First-principles data

formula & symmetry & case & measured & method & remark & surface energy per unit area [J/m2] \\
\hline
NaAlGe(100) & P4/nmm & thickness t = 10.5 Å & - & r²SCAN & doubtful: it includes the strain energy of another functional's geometry & 0.66 \\
hcp Al(10-10) & P63/mmc & thickness t = 7.4 Å & Al (Fm-3m): mean surface energy = 1.14 J/m² (in ultra high vacuum or helium) & SevenNet-l3i5 (machine-learned potential) & - & 0.69 \\
ScTaO4 & Cmmm & (100) surface, 13.3 Å film & - & PBE & doubtful: it includes the strain energy of another functional's geometry & 1.62 \\
fergusonite YNbO4 & C2/c & (010) surface, 10.9 Å film & - & PET-MAD-S 1.6 (machine-learned potential) & - & 1.30 \\
ordered AlP0.5Sb0.5(11-20) & P3m1 & thickness t = 6.1 Å & - & PBE & doubtful: it includes the strain energy of another functional's geometry & 0.54 \\
orthorhombic perovskite SrZrO3(001) & Pnma & thickness t = 8.6 Å & - & r²SCAN & - & 1.33 \\
Mg5S3Te2 & I-4m2 & (100) surface, 4.3 Å film & - & SevenNet-l3i5 (machine-learned potential) & - & 0.32 \\
rock-salt PbSe(001) & - & thickness t = 9.3 Å & - & MACE-MPA-0 (machine-learned potential) & - & 0.22 \\
Li4NH(110) & I41/a & thickness t = 6.8 Å & - & LAK & doubtful: it includes the strain energy of another functional's geometry & 0.83 \\
ScGaAlN3 & I4mm & (110) surface, 6.5 Å film & - & CHGNet 0.3.0 (machine-learned potential) & - & 0.36 \\
LiMg2Ag & Fm-3m & (110) surface, 7.1 Å film & - & PBEsol & doubtful: it includes the strain energy of another functional's geometry & 0.96 \\
ordered Sc0.5In0.5N(010) & C2/m & thickness t = 6.5 Å & - & PBE & - & 1.85 \\